Simulation summary

RPBE predicts that an N dangling bond (backed by two Si) near the interface of Si₃N₄ on the polar faces of Al₀.₂₅Ga₀.₇₅N (3.3 Å into the amorphous Si3N4 from interface 1, the metal face, (0001), of Al0.25Ga0.75N against Si3N4, total charge 0, reaction: N-H + H′2 → N-H′ + HH′) (remark: one path at one site in one model; not checked against measurements) has an initial state (IS) energy with the noninteracting neutral passivated defect and H₂ gas molecule as the reference of 0.84 eV, an E(TS) w.r.t. isolated passivated site (q = 0) + gas-phase H₂ of 2.45 eV and a final-state energy minus the summed energies of the separate neutral passivated site and gas-phase H₂ molecule of 0.84 eV.
HSE gives a dangling bond on an N atom bonded to two Si, near the Si₄O₅N₂–Si(001) interface (3.7 Å into the amorphous Si4O5N2 from interface 2, total charge 0, reaction: N-H + H′2 → N-H′ + HH′) (remark: one path at one site in one model; not checked against measurements) an initial state (IS) energy with the noninteracting neutral passivated defect and H₂ gas molecule as the reference of 0.01 eV, an E(TS) w.r.t. isolated passivated site (q = 0) + gas-phase H₂ of 3.36 eV and a final-state energy minus the summed energies of the separate neutral passivated site and gas-phase H₂ molecule of 0.17 eV.